Zr3ZnIn2 in P4/mmm, tetragonal by LDA => electronic density of states near the Fermi level (within about 0.4 eV) 0.757 states/eV per atom
In4PN2Sb in Pm, monoclinic by r²SCAN => electronic density of states near the Fermi level (within about 0.4 eV) 0.143 states/eV per atom, frequency of the highest optical mode at Γ in the computed cell 495.6 cm^-1, In4N3Sb–In4P3Sb mixing energy (Pmm2 endmembers as reference) 29.54 meV/atom
Mo2ZrCN2 in I4/mmm by HLE17 => electronic density of states near the Fermi level (within about 0.4 eV) 0.588 states/eV per atom
V4SiTe8 in F-43m, cubic by rMS-RPBEl => electronic density of states near the Fermi level (within about 0.4 eV) 0.477 states/eV per atom, near-EF spin polarization -33.19 %, maximum site-projected spin moment 1.156 μB
WV2Cr in P4mm by SCAN+rVV10 => electronic density of states near the Fermi level (within about 0.4 eV) 0.919 states/eV per atom
V3Pd6ZnCd2 in Cmmm, orthorhombic by PBEsol => electronic density of states near the Fermi level (within about 0.4 eV) 0.712 states/eV per atom, maximum site-projected spin moment 0.178 μB, VPd2Zn–VPd2Cd mixing energy (P4/mmm endmembers as reference) 11.26 meV/atom
CaSc2In3 in P2/m by HISS => electronic density of states near the Fermi level (within about 0.4 eV) 0.550 states/eV per atom
FeSi in Pm-3m by TPSS => electronic density of states near the Fermi level (within about 0.4 eV) 0.490 states/eV per atom
ordered PbS0.75Se0.75Te0.5 in P3m1, trigonal by MVS => electronic density of states near the Fermi level (within about 0.4 eV) 0.377 states/eV per atom
Y2AlSi2 in C2/m by r²SCAN => electronic density of states near the Fermi level (within about 0.4 eV) 0.433 states/eV per atom
V2NiPt2Pd in Pmm2, orthorhombic by PBEsol => electronic density of states near the Fermi level (within about 0.4 eV) 0.786 states/eV per atom, Hill shear modulus 110.1 GPa, polycrystalline Young's modulus (Hill) 288.6 GPa, frequency of the highest optical mode at Γ in the computed cell 269.4 cm^-1, V2Pt3Pd–V2Ni3Pd mixing energy (Pmm2 endmembers as reference) -15.54 meV/atom, isotropic Poisson ratio (VRH) 0.310
LaMn2Ge2N in Cmmm, -1% biaxial strain in the (001) plane by PBEsol => electronic density of states near the Fermi level (within about 0.4 eV) 0.691 states/eV per atom, frequency of the highest optical mode at Γ in the computed cell 576.1 cm^-1, maximum site-projected spin moment 1.979 μB, strain energy per atom 2.495 meV/atom, average in-plane stress (tensile positive) -2.750 GPa